DFT results

crystal & symmetry & theory & lowest photon energy with direct absorption coefficient α_dir ≥ 1 μm⁻¹ [eV] & computed absorption threshold measured from the band-gap energy [eV] & lowest photon energy with direct absorption coefficient α_dir ≥ 10 μm⁻¹ [eV] & linear absorption coefficient (direct transitions, 589 nm) [per μm] & ideal solar cell efficiency for a 0.5 μm thick absorber with direct absorption only [%] \\
\hline
Li3O6Sc2V & P-1 & r²SCAN+U shifted to the HSE06 gap & 4.21 & 1.29 & 5.54 & 0.00 & 0.6 \\